DFT results

non-crystalline InGaZnO4, O atom (bonded to 2 In and 1 Ga at 1.83 to 2.25 Å), defect-free, melt-quenched sample 3
functional: LAK on r²SCAN geometries
remark: such values missed their lab check; a learned potential made the glass
electric quadrupole coupling constant C_Q of the O-17 nucleus: 2.94 MHz